{"compound": "Ag1 Al1 Cd2 O4", "space_group": "I-42m", "system": "(001) facet, top layer a half-occupied layer of Cd, then 2 O", "method": "r2SCAN", "calculated surface bandgap Eg [eV]": 0.28}
{"compound": "Ba2SeO5", "space_group": "I4mm", "system": "(100) surface, ending in 2 O over Ba2SeO", "method": "r2SCAN", "calculated surface bandgap Eg [eV]": 2.35}
{"compound": "Ag2 S2 Se1 Te1", "space_group": "Cc", "system": "(010) facet, top layer S, then Ag", "method": "r2SCAN+rVV10", "calculated surface bandgap Eg [eV]": 1.25}
{"compound": "Ba2La2CoTe2O12", "space_group": "R-3", "system": "(01-15) surface, ending in O (out of TeO3) over LaO2, Ba, O, TeO2 (out of TeO3), Co, TeO3, O, Ba, LaO2, LaO2, Ba, O, TeO3 and Co", "method": "r2SCAN+U", "calculated surface bandgap Eg [eV]": 2.26}
{"compound": "Al1 O8 Ru1 Sr4", "space_group": "Cmmm", "system": "(010) facet, top layer 2 O, then 2 Sr", "method": "r2SCAN", "calculated surface bandgap Eg [eV]": 1.33}
{"compound": "I1 P21 Rb4", "space_group": "Cmcm", "system": "(010) facet, top layer a half-occupied layer of Rb, then P", "method": "r2SCAN+rVV10", "calculated surface bandgap Eg [eV]": 1.36}
{"compound": "Ba3 In1 La1 O6", "space_group": "R-3c", "system": "(12-32) facet, top layer a half-occupied layer of La2O2, then O, Ba and 2 O", "method": "r2SCAN", "calculated surface bandgap Eg [eV]": 2.89}
{"compound": "CF-type CaAl2O4", "system": "(100) facet, top layer Ca, then O", "method": "r2SCAN", "calculated surface bandgap Eg [eV]": 3.04}